Calculated properties

formula; symmetry; case; functional; remark; result
gaseous Ta(NH2)2; -; name: diamidotantalum; ωB97M-V//ωB97X-D3(BJ); -; "Ta(5d) character of the attached electron's orbital at the anion's equilibrium geometry 94 %; √⟨r²⟩ of the excess-electron orbital at the anion's equilibrium structure 1.5 angstrom"
amorphous InGaZnO4 with 6.9 OH per nm²; -; "surface In atom (bonded to 4 O, and to C of the adsorbate; 1.4 Å below the adsorbate-free surface's top heavy atom) beside reacted CO (turned into CHO2 (with OH from the slab, on In and Zn)), coverage 0.86 per nm²"; r²SCAN ΔSCF on r²SCAN+rVV10 geometries; "its lab check passed, but had no case like this; one small patch, and a learned potential made the glass; the surface is metastable, as it has a lower form; other products may be lower"; "In 3d5/2 core-level shift with respect to the substrate line 0.64 eV; initial-state contribution to the substrate-referenced indium 3d5/2 binding-energy shift 0.48 eV; In 3d5/2 XPS shift due to final-state effects, measured from the substrate's own peak 0.16 eV"
bare Si(100) p(2×2) surface with tilted dimers; -; "C atom (in C2H5; bonded to 3 H and C) of reacted GaEt3 (split into C4H10Ga (on Si) and C2H5 (on Si)), adsorption density 0.85 nm⁻²"; PBEsol ΔSCF on r²SCAN+rVV10 geometries; "not checked against measurements; other products may be lower"; C 1s core-level shift (CLS) referenced to the C atom with 3 H and one C as neighbors in an isolated GaEt3 molecule -0.66 eV
the reaction CH2CC* → CHCC* + H* on Ru(10-15); -; -; harmonic transition-state theory on RPBE//rev-vdW-DF2; -; "log10 k_fwd (s⁻¹) at 200 °C 4.9; log10 k_fwd (s⁻¹) at 300 °C 6.4; log10 k_fwd (s⁻¹) at 400 °C 7.5; log10 of the backward rate constant in site⁻¹ s⁻¹ at 300 °C and unit coverages 6.8"
polar orthorhombic (Pca21) Hf0.5Zr0.5O2 with Sc on 3.12% of the cation sites and P on 3.12% of the cation sites; -; zero stress, one Hf15Zr15ScPO64 special quasirandom structure (SQS); LDA; not checked against measurements; "K_VRH 216 GPa; Hill average of the shear modulus, μH 104 GPa"
MoO2Cl2 adsorbed on (112)-oriented, Si-terminated tetragonal MoSi2 after prior adsorption of 12.1 O atoms/nm²; -; lateral cell area: 1.24 nm²; rev-vdW-DF2; "this method missed its lab check on clean surfaces; the surface itself rearranges; an adsorbed state may be short-lived; it may split as it lands; the layer has a lower arrangement that the search missed; may include a further rebuilding of the surface; it binds differently on the clean surface"; ΔΔE_ads vs. clean surface (positive = weaker binding) 1.59 eV
gas-phase reaction PdCl2(cod) → PdCl(cod) + Cl; -; cod: 1,5-cyclooctadiene; ωB97M-V//PBE0-D3(BJ); not checked against measurements; "BDE_298 277.7 kJ/mol; ΔG (298 K, 1 bar) 231 kJ/mol; ΔG (500 K, 1 bar) 200 kJ/mol; ΔG (700 K, 1 bar) 169 kJ/mol"
wurtzite Al0.75Sc0.25N with Ca on 6.25% of the cation sites and compensating vacancies on 2.08% of the N sites; -; stress-free, one quasi-random Al33Sc12Ca3N47 cell; PBEsol; the same calculation in r2SCAN+rVV10 missed its lab check; kt2 (electromechanical coupling) 21.8 %
MoP; P-6m2; freestanding 1.13-nm-thick (11-20)-oriented thin film, 7-atomic-layer-thick film; RPBE on rescaled r²SCAN geometries; this method missed its lab check on elements' work functions; electron work function 4.42 eV
gaseous CH2FCH=CH2⁻; -; doublet, in loosely held pieces, anion of: 3-fluoropropene; ωB97X-D3(BJ); the ion is at best metastable; "shortest C–H interatomic distance 1.087 angstrom; shortest C-C distance 1.385 Å; shortest C–F interatomic distance 2.999 angstrom"
HNiPr2 adsorbed on bare Cu(111); -; coverage 1.14 per nm², intact; vdW-DF2; the same calculation in r2SCAN+rVV10 missed its lab check; adsorption energy E_ads (negative = exothermic) -0.61 eV
a-HfO2 (6.7 OH/nm²); -; "reaction [C5H13O2Si]* + HfCp(NMe2)3 → NMe2* + [C5H13O2Si]Hf(C5H5)(NMe2)2* (HfCp(NMe2)3 = (cyclopentadienyl)tris(dimethylamido)hafnium) at a full inhibitor layer of trimethoxy(propyl)silane (bound by Si(nPr)(OMe)3 + H* → SiC5H13O2* + CH4O; 2.5 per nm²), slab cell with a surface area of 1.19 nm²"; r²SCAN+rVV10; "not checked against measurements; from a constrained structure, not a true saddle; one patch of a glass that a learned potential made"; "apparent barrier (transition state vs. separated reactants) 2.28 eV; Ea from the adsorbed state 2.99 eV"
gas-phase dissociation AlCl2(OEt) → AlCl(OEt) + Cl; -; -; r²SCAN-D4//ωB97X-D3(BJ); not checked against measurements; bond dissociation energy at 0 K 4.95 eV
amorphous TiO2 with 4.1 OH per nm²; -; "reaction [C6H6N]* + Ti(NMe2)4 → NMe2* + [C6H6N]Ti(NMe2)3 (Ti(NMe2)4 = tetrakis(dimethylamido)titanium) at a full inhibitor layer of aniline (bound by aniline + OH* → C6H6N* + H2O; 2.7 per nm²), less one molecule per cell,, 1.46 nm² cell, gas at 10 Pa"; transition-state theory on optB88-vdW//r²SCAN+rVV10; "not checked against measurements; one patch of a glass that a learned potential made; with estimated vibrations"; "EA (Arrhenius) for volatile product desorption at 250 °C 1.26 eV; lg(k_des/s⁻¹) for gaseous product desorption, T = 250 °C 8.1"
amorphous Ga-Zn mixed oxide with a molar Ga-to-Zn ratio of 2:1; -; "Ga atom (bonded to 4 O; 2.64 Å from the defect) at an O vacancy (charge +2; the missing O was bonded to 3 Ga; nearest metals Ga at 2.4 Å, Ga at 2.5 Å, Ga at 2.6 Å, Ga at 2.8 Å and Zn at 3.0 Å)"; r2SCAN; "not checked against measurements; a learned potential made the glass; includes a lasting rearrangement of the glass; without the cell's charged background, about 0.2 eV higher per unit of positive charge; with the core hole its sign may differ"; "initial-state ΔBE(Ga 1s) vs. the Ga mean in the defect-free film -0.07 eV; defect-induced initial-state shift in the Ga 1s binding energy of the same atom 0.25 eV"
gas-phase dissociative ionization e⁻ + SnMe(NH2)2 → SnMe(NH2)⁺ + NH2 + 2 e⁻; -; -; CCSD(T)//ωB97X-D3(BJ); not checked against measurements; thermochemical threshold Eth(0 K) 9.66 eV
theta-Al2O3; -; oxygen–aluminum divacancy (V_O–V_Al), charge +1, spin 1, on the Al site with 4 O at a mean 1.77 Å and the O site with 3 Al at a mean 1.83 Å, about C1 symmetry, nucleus: Al with 6 O at 1.85 to 1.99 Å, 1.89 Å from the atom with the most spin, mean of 2 alike; HSE06; -; "²⁷Al CQ 3.42 MHz; asymmetry parameter of the electric-field-gradient (EFG) tensor 0.30; spin-up minus spin-down electron count in the atom's Voronoi cell -0.005 electrons; PAW-sphere s spin population of the atom -0.003 electrons; Np↑ − Np↓ in the atom's PAW sphere -0.005 electrons; integrated d spin density inside the atomic PAW sphere -0.001 electrons"
gas-phase dissociative ionization e⁻ + SnCl3(acac) → SnCl2(acac)⁺ + Cl + 2 e⁻; -; acac: acetylacetonato; r²SCAN-D4//ωB97X-D3(BJ); not checked against measurements; thermochemical threshold Eth(0 K) 10.15 eV
fluorite-type AuGa2; -; r2SCAN-relaxed structure; LAK; -; "specific Sharvin conductance, (001) plane 0.684 ×10¹⁵ S/m²; specific Sharvin conductance, (110) plane 0.677 ×10¹⁵ S/m²; specific Sharvin conductance, (111) plane 0.705 ×10¹⁵ S/m²"
tetragonal BaTiO3; P4mm; In on Ba's site; HSE06; "the perfect host is probably unstable at 0 K; this method missed its lab check on levels"; emission linewidth at 300 K for hole capture by the 0 charge state 0.61 eV
gas-phase reaction TiF2(OH)2 → TiF(OH)2 + F; -; -; a collision-limit estimate on PBE0-D3(BJ); not checked against measurements; "common logarithm of an upper bound on the high-pressure-limit rate constant in s⁻¹ at 200 °C -43.4; common logarithm of an upper bound on the high-pressure-limit rate constant in s⁻¹ at 300 °C -32.9; common logarithm of an upper bound on the high-pressure-limit rate constant in s⁻¹ at 400 °C -25.5"
aqueous etch step in which acid hydrolysis with H3O⁺ breaks the Si-N bond of Si(OH)2-NH in silicon nitride modeled as the ring cluster Si(OH)2NH(SiH2NH); -; 3 additional explicit water molecules, 1 M etchant, associative mechanism; ωB97M-V/SMD//B3LYP-D4; this method missed its lab check; "ΔG of the reactant complex vs. separated reactants (25 °C) 0.5 kJ/mol; activation free energy from the separated reactants to the first transition state (Si–O bond formation) at 25 °C 5.6 kJ/mol; ΔG of the first intermediate (adduct) vs. separated reactants at 25 °C -29.9 kJ/mol; Gibbs free energy change from the separated reactants to the second intermediate, an adduct, at 25 °C -29.7 kJ/mol; ΔGPC relative to isolated reactants (T = 25 °C) -111.0 kJ/mol"
4H-SiC; P63mc; Ni on C's site, on the 2a site with 4 Si neighbours at a mean 1.89 Å, with the pure elements as reservoirs; r²SCAN with HSE06 band edges; not checked against measurements; "formation energy (EF = Eg/2) 4.73 eV; lowest-formation-energy charge state at midgap 1 e"
the gas-phase abstraction TaCl5 + SiH3 → TaCl4 + SiH3Cl; -; -; ωB97X-D3(BJ); -; "ΔSr(T = 298 K, P = 1 bar) 18.3 J/(mol K); zero-point energy correction to the reaction enthalpy 8.6 kJ/mol"
NH3 adsorbed on GaN(0001), with NH2 on three in four of the top Ga atoms and NH3 on the rest; -; coverage 0.95 × 10¹⁴ cm⁻², molecular state; r²SCAN+rVV10; the slab has an unscreened polarization field; "surface distortion energy 0.04 eV; E_def(adsorbate) 0.00 eV; interaction energy of adsorbate and substrate frozen in their adsorbed geometries -0.33 eV; nonlocal vdW term of the adsorption energy -0.09 eV; change in zero-point energy upon adsorption 0.04 eV; highest adsorbate harmonic frequency 3584 cm⁻¹"
otherwise H-terminated Si(001)-(2×1); -; reaction Ga(CH3)3(g) → Ga(CH3)2* + CH3* (dissociative adsorption) at neighbouring atoms of two dimers in one row (bare Ge and bare Ge), lateral cell area of 2.36 nm²; r²SCAN+rVV10; -; "Ga-Ge bond length of the newly formed bond in the product 2.43 angstrom; C-Ge bond length of the newly formed bond in the product 1.97 angstrom"
InF3(01-12); -; reaction In* + 3 F* + 2 Sn(acac)2(g) → In vacancy + InF(acac)2(g) + 2 SnF(acac)(g) at a top In atom (originally bonded to 6 F), 1.17 nm² cell; RPBE//r²SCAN+rVV10; r2SCAN+rVV10 missed its lab check on which materials etch; ΔE_rxn per atom removed (overall reaction) 1.51 eV
an extra Al atom in amorphous LaAlO3; -; charge +1, mean over cells; HSE06 on r²SCAN geometries; "not checked against measurements; a learned potential made the glass; a saddle is unconfirmed"; energy barrier to migrate 10 Å from the most stable site 3.30 eV
gaseous VO2Cl; -; name: chlorodioxovanadium; ωB97M-V//ωB97X-D3(BJ); -; "V(3d) character of the attached electron's orbital at the anion's equilibrium geometry 72 %; V(4s) character of the attached electron's orbital at the anion's equilibrium geometry 14 %; O(2p) character of the attached electron's orbital at the anion's equilibrium geometry 12 %; √⟨r²⟩ of the excess-electron orbital at the anion's equilibrium structure 1.2 angstrom"
the aqueous cleavage of the Si-Ge bond of Si(OSiH3)(GeH3)2-GeH3 (a cluster model of SiGe under its native oxide) by HF2⁻; -; 3 further explicit waters, etchant at 1 mol/L, associative path; PBE0-D3(BJ)/SMD//B3LYP-D4; "this method missed its lab check; rough, as its top isn't a saddle; ωB97M-V's barriers for Ge and SiGe are far above those from measured etch rates"; "ΔG‡(25 °C, largest rise from reactants or any earlier minimum) 72.7 kJ/mol; log10(k_Eyring/s⁻¹) per bond at 25 °C with 1 mol/L etchant 0.1"
2H-AlN; -; nickel substituting for aluminum (Ni_Al), net spin moment: 2 μB for charge -1, 1 μB for charge -2; r2SCAN; such values missed their lab check; "lattice relaxation energy in charge state -1, starting from the relaxed structure of charge state -2 0.88 eV; Huang–Rhys factor in charge state -1, starting from the geometry of charge state -2 21; effective phonon energy ħΩ in charge state -1, along the -1/-2 configuration coordinate 35 meV; lattice relaxation energy in charge state -2, starting from the relaxed structure of charge state -1 0.60 eV; Huang–Rhys factor in charge state -2, starting from the geometry of charge state -1 16; effective phonon energy ħΩ in charge state -2, along the -1/-2 configuration coordinate 28 meV"
gaseous NiCl2(AsH3); -; name: (arsine)dichloronickel; PBE0-D3(BJ)//ωB97X-D3(BJ); not checked against measurements; "vertical ionization potential 9.56 eV; adiabatic ionization energy 9.12 eV; electron affinity (vertical) 2.21 eV; electron affinity E(optimized neutral) − E(optimized anion) 2.41 eV; vertical photodetachment energy of the anion 2.64 eV"